With RPBE, we obtain for the (104) surface plane of triclinic nickel oxide (Ni$_{6}$O$_{7}$) (space group P-1, #2) a RPBE adsorption energy of H of -0.63 eV, an adsorption energy of CH$_{3}$ calculated with the RPBE functional of 1.08 eV and a RPBE ΔΔE_ads (H − CH$_{3}$) of -1.71 eV.
Calculations on the (101) surface plane of orthorhombic praseodymium copper silicide (Pr$_{3}$CuSi$_{2}$) (space group Pnma, #62) with r²SCAN yield a work function φ of 2.7 eV.
Calculations on monoclinic cadmium zinc telluride (CdZn$_{2}$Te$_{3}$) (space group Cc, #9) with r2SCAN+rVV10 yield a ρ of 5.75 g/cm^3, an energy relative to competing phases of 5 meV atom⁻¹ and an E$_{coh}$ of 2.56 eV/atom.
Calculations on triclinic strontium zirconium nitride (Sr$_{4}$ZrN$_{4}$) (space group P-1, #2) with r²SCAN yield a ρ of 4.65 g/cm^3, an energy relative to competing phases of -50 meV atom⁻¹ and an E$_{coh}$ of 4.68 eV/atom.
With r2SCAN+rVV10, we obtain for monoclinic Cs$_{2}$SiSe$_{4}$ (space group C2/m, #12) an elastic shear modulus of 8 GPa and an elastic modulus (E) of 21 GPa.
With r2SCAN+U, we obtain for Ba8Ca8Mo7TeF56 (space group P1) an elastic shear modulus of 18 GPa and an elastic modulus (E) of 49 GPa.
With r2SCAN+rVV10, we obtain for tetragonal CoCd$_{3}$Zn$_{4}$Sn$_{8}$Sb$_{16}$ (space group I-4, #82) a ρ of 5.76 g/cm^3, an energy relative to competing phases of 46 meV atom⁻¹ and an E$_{coh}$ of 2.79 eV/atom.
Calculations on a dilute P solute in CoGe2 (space group Cmce) with r²SCAN yield an enthalpy of solution of P of -0.45 eV, an enthalpy of solution of P at saturation of 0.63 eV, a ΔV per P atom of -3.1 Å³ and a ΔH$_{sol}$(saturation) − ΔH$_{sol}$(elemental reference) of 1.08 eV.
Calculations on triclinic Gd$_{8}$Al$_{7}$SiO$_{24}$ (space group P-1, #2) with HSE06 yield a calculated energy gap of 0.0 eV.
Calculations on the (100) surface of NiGeAs (space group Pmn21) (no spin) with r²SCAN yield a surface energy γ of 1.1 J m-2.
Calculations on the (001) surface plane of tetragonal Ag$_{2}$CdSiO$_{4}$ (space group I-4, #82) with r²SCAN yield a surface energy γ of 0.6 J m-2.
With r2SCANh, we obtain for monoclinic SnGeO$_{4}$ (space group P2$_{1}$/c, #14) a total magnetic moment per atom of 0.0 Bohr magnetons per atom.
Calculations on tetragonal magnesium cadmium zinc selenide (MgCdZn$_{2}$Se$_{4}$) (space group I-42m, #121) with HSE06 yield a calculated energy gap of 2.4 eV.
With r2SCAN+D4, we obtain for triclinic MoNCl$_{3}$ (space group P-1, #2) an elastic shear modulus of 7 GPa and an elastic modulus (E) of 17 GPa.
With RPBE against the same mixture relaxed again, we obtain for hexagonal Hf$_{2}$GeN (space group P6$_{3}$/mmc, #194) (compare: mixture) a RPBE formation energy with respect to the mixture of competing phases of 82 meV atom⁻¹.
Calculations on orthorhombic nickel nitride (Ni$_{2}$N) (space group Pnnm, #58) with r²SCAN yield an E$_{form}$ of 0.2 eV/atom.